Crystal	System	Theory	Remark	q(EF = E_VBM), a-InGaZn4O7 [e]
N_O with added H near the a-HfO2/a-InGaZn4O7 interface	0.5 Å deep in a-InGaZn4O7, measured from interface 1	HSE06	one site in one model; shallow levels aren't counted; the passivant doesn't stay bonded at the defect; a nearby site is lower; a lower state of another sort isn't counted; includes a wider rearrangement of the stack; a more oxidized form may be more stable; its depth differs with its charge	6